[r2SCAN] RhPt4Au4 in I4/mmm: E_form = 0.08 eV per atom
[PBEsol] Co4Si in I4/m: E_form = -0.25 eV per atom